Computed values

formula, space group, system, functional, remark, result
CV2, P-3m1, +1.2% uniaxial strain along [0001], HSE06, -, "near-Fermi-level density of states (DOS, window half-width ≈ 0.2 eV) 0.321 states/eV per atom; average electron speed at the Fermi level 2.704 10⁵ m/s; E_strained − E_unstrained 2.378 meV per atom; uniaxial normal stress (compression negative) 5.550 GPa"
NbRuCoPt, Pmmm, +1.5% biaxial strain in the (001) plane, HSE06, -, "near-Fermi-level density of states (DOS, window half-width ≈ 0.2 eV) 0.272 states/eV per atom; average electron speed at the Fermi level 6.759 10⁵ m/s"
TaPt2Se4Te2, Cm, -, rev-vdW-DF2, "doubtful: the average over energy may be far from the value at the Fermi level itself, and can even change the other way", "near-Fermi-level density of states (DOS, window half-width ≈ 0.2 eV) 0.458 states/eV per atom"
MnRu3Co2, Amm2, -, BLYP, -, "near-Fermi-level density of states (DOS, window half-width ≈ 0.2 eV) 1.159 states/eV per atom"
NbCdI4, C2/m, +0.75% shear strain between [001] and [010], HLE17, -, "near-Fermi-level density of states (DOS, window half-width ≈ 0.2 eV) 0.923 states/eV per atom"
rock-salt TaC, -, +0.8% biaxial strain in the (001) plane, r2SCAN, -, "near-Fermi-level density of states (DOS, window half-width ≈ 0.2 eV) 0.301 states/eV per atom; average electron speed at the Fermi level 10.03 10⁵ m/s; E_strained − E_unstrained 3.663 meV per atom; average in-plane stress (tensile positive) 6.610 GPa"
Pd6SbTe2, I4mm, -1% biaxial strain in the (001) plane, r2SCAN+rVV10, -, "near-Fermi-level density of states (DOS, window half-width ≈ 0.2 eV) 0.557 states/eV per atom; E_strained − E_unstrained 1.788 meV per atom; average in-plane stress (tensile positive) -1.055 GPa"
SnGeCSi5, P222, +3% uniaxial strain along [001], LDA, -, "near-Fermi-level density of states (DOS, window half-width ≈ 0.2 eV) 0.169 states/eV per atom"
Si7C, Pm, at 5 GPa, GFN1-xTB (tight binding), -, "near-Fermi-level density of states (DOS, window half-width ≈ 0.2 eV) 0.068 states/eV per atom"
Zr2NiAu, Pmc21, -, mBEEF, -, "near-Fermi-level density of states (DOS, window half-width ≈ 0.2 eV) 0.914 states/eV per atom"
CoSn2, I4/mcm, "+1.6% biaxial strain in the (100) plane, other dimensions held", PBEsol, -, "near-Fermi-level density of states (DOS, window half-width ≈ 0.2 eV) 0.531 states/eV per atom; E_strained − E_unstrained 7.756 meV per atom; average in-plane stress (tensile positive) 4.183 GPa"
Sc2CoRh3Sn2, Fmmm, -1.5% uniaxial strain along [100], HSE06, -, "near-Fermi-level density of states (DOS, window half-width ≈ 0.2 eV) 0.438 states/eV per atom"
Sr2RuAuZn6, C2/m, -, WC, -, "near-Fermi-level density of states (DOS, window half-width ≈ 0.2 eV) 0.472 states/eV per atom"
RbMnS2, I-4m2, -, HSE06, not the ground state, "near-Fermi-level density of states (DOS, window half-width ≈ 0.2 eV) 0.294 states/eV per atom; spin polarisation in the vicinity of the Fermi level 100 %; maximum atom-resolved spin moment 4.072 Bohr magnetons"
Fe6In2N, P4/mmm, -, HLE17, -, "near-Fermi-level density of states (DOS, window half-width ≈ 0.2 eV) 0.646 states/eV per atom; spin polarisation in the vicinity of the Fermi level -64.79 %; maximum atom-resolved spin moment 2.672 Bohr magnetons"
Ag6ZnGa, P4/mmm, -, HSE06, -, "near-Fermi-level density of states (DOS, window half-width ≈ 0.2 eV) 0.288 states/eV per atom"
Pt2Mo-type VNi2, -, +1.2% biaxial strain in the (001) plane, r2SCAN, -, "near-Fermi-level density of states (DOS, window half-width ≈ 0.2 eV) 0.861 states/eV per atom; average electron speed at the Fermi level 3.498 10⁵ m/s; E_strained − E_unstrained 4.479 meV per atom; average in-plane stress (tensile positive) 5.125 GPa"
Ti2Te3, R-3, -, r2SCAN+D3(BJ)-ATM, -, "near-Fermi-level density of states (DOS, window half-width ≈ 0.2 eV) 0.694 states/eV per atom"
VMnFeAl, F-43m, -, PBEsol, -, "near-Fermi-level density of states (DOS, window half-width ≈ 0.2 eV) 0.712 states/eV per atom; average electron speed at the Fermi level 2.112 10⁵ m/s; spin polarisation in the vicinity of the Fermi level -80.75 %; isotropic shear modulus μ (Hill approximation) 127.0 GPa; aggregate Young's modulus Y (VRH) 320.6 GPa; C11 372.6 GPa"
ScVIr6, P4/mmm, +1.5% shear strain between [100] and [001], LDA, -, "near-Fermi-level density of states (DOS, window half-width ≈ 0.2 eV) 0.782 states/eV per atom"
RuPt2NiAl4, Cmmm, -2% biaxial strain in the (010) plane, LDA, -, "near-Fermi-level density of states (DOS, window half-width ≈ 0.2 eV) 0.282 states/eV per atom"
AgCu2I4, P-42m, +2% biaxial strain in the (110) plane, vdW-DF3-opt2, -, "near-Fermi-level density of states (DOS, window half-width ≈ 0.2 eV) 0.793 states/eV per atom"
Hf2Nb2Ge3, C2/m, -, LDA, -, "near-Fermi-level density of states (DOS, window half-width ≈ 0.2 eV) 0.395 states/eV per atom"
Hf3RuC2N2, R-3m, -, WC, "doubtful: the k-mesh, or the interpolation on it, may be too coarse", "near-Fermi-level density of states (DOS, window half-width ≈ 0.2 eV) 0.321 states/eV per atom"